DFT results

Compound & Space group & Case & Functional & Formation energy [eV/atom] \\
\hline
SnBiSbSe4 & R3m & sheet, 1 layer & rVV10 & -0.3 \\